CaPt in Pm-3m was studied in r²SCAN, for the best-conducting or the mean polarisation, where its energy of the lowest plasmon for the best-conducting or the mean polarisation equals 10.61 eV.
Within r²SCAN+D3, Ba2N2Te in C2/m is found to have a largest atomic moment of 0.06 μB, a magnetisation of 0.03 T, a size of the spin polarisation at Fermi level of 45 % and a lead of parallel spins over the best other order of 15 meV per magnetic atom.
Na3LiWO5 in P-1 was studied in r2SCAN, where its formation energy equals -2.23 eV/atom.
ZrZnAl2 in P4/mmm was studied in PBEsol, where its phonon-limited resistivity at 300 K along the best direction equals 5.67 μΩ cm, its ratio of the highest to the lowest resistivity by direction equals 1.20, its phonon-limited resistivity at 77 K by Ziman's formula equals 0.66 μΩ cm, its rise of the phonon-limited resistivity with temperature at 300 K equals 0.39 % per K, its Drude lifetime of the electrons at 300 K equals 25.1 fs and its plasma energy in PBEsol equals 5.53 eV.